DFT results

AuSn2As [R-3m]; r²SCAN; plasma energy: 7.19 eV; Fermi-surface rms average of v_F: 12.7 ×10⁵ m/s; figure of merit ρ_0λ: 12.6 ×10⁻¹⁶ Ω m²; minimum unscreened plasma frequency: 7.08 eV; largest principal value of ω_p: 7.40 eV; product of resistivity and electron mean free path along the most favourable axis: 12.1 ×10⁻¹⁶ Ω m²
orthorhombic Ba2Pt4Zn5 [Fmmm]; r²SCAN; DOS at the Fermi level (SOC included): 0.25 per eV per atom
K4Pu3SbS8 [R-3m]; r2SCAN+rVV10; cell volume per atom: 26.5 Å^3/atom
tetragonal K2CaYbBi2 [P-4m2]; r2SCAN+rVV10; number of electrons in occupied 3p states per K atom: 6.0; centre of gravity of the occupied K 3p states with respect to the top of the valence band: -15.86 eV; number of electrons in occupied 5d states per Yb atom: 1.5; number of electrons in occupied 4f states per Yb atom: 13.9; centre of gravity of the occupied Yb 4f states with respect to the top of the valence band: -0.03 eV; number of electrons in occupied 6s states per Bi atom: 1.7
rhombohedral Ba2Pd6AlAs [R-3m]; r²SCAN; number of electrons in occupied 4s states per As atom: 1.5; E_F-referenced center of mass of the occupied As 4s partial DOS: -11.74 eV; number of electrons in occupied 4p states per As atom: 3.9; E_F-referenced center of mass of the occupied As 4p partial DOS: -3.47 eV
V2AlN [P63/mmc]; r²SCAN; EFG tensor eigenvalue V_zz for V: -0.56 ×10²¹ V/m²; EFG asymmetry parameter η at the V site: 0.59; V quadrupolar coupling constant C_Q (absolute value): 0.709 MHz; highest nuclear quadrupole resonance frequency of vanadium: 0.146 MHz; EFG tensor eigenvalue V_zz for Al: -3.65 ×10²¹ V/m²; EFG asymmetry parameter η at the Al site: 0.08
monoclinic K2Cr2TiSe6 [C2/m]; r2SCAN+rVV10; enthalpy of formation: -1.19 eV atom⁻¹
orthorhombic SrAg2AlSe4 [I222]; r2SCAN+rVV10; reflection dip wavelength λ_dip: 640 nm; dip reflectivity R_dip: 16 %
triclinic C16H12BrMnN2O3S [P-1]; r2SCAN+rVV10; conduction-band effective mass: 16.00 m₀
tetragonal Ba2LaAu [P4mm]; r²SCAN; unscreened Drude plasma energy: 2.21 eV; smallest principal Drude plasma energy ħω_p: 1.43 eV; lowest-energy plasmon: 8.32 eV; localised surface plasmon Q factor (−ε_1/ε_2) for 633 nm light: 0.40; α_s (opaque sample): 44 %; visible light transmittance of a 10 nm film: 41 %
rhombohedral Sc8SiAs3Te4 [R-3m]; r²SCAN; unscreened Drude plasma energy: 3.52 eV; smallest principal Drude plasma energy ħω_p: 2.61 eV; lowest-energy plasmon: 16.83 eV; α_s (opaque sample): 61 %; visible light transmittance of a 10 nm film: 41 %; width of the photon-energy range with hyperbolic dispersion: 0.19 eV
tetragonal CrPd5Se [P4/mmm]; r²SCAN; avg. Bader charge (Cr): 1.00 e; avg. Bader charge (Pd): -0.18 e; avg. Bader charge (Se): -0.12 e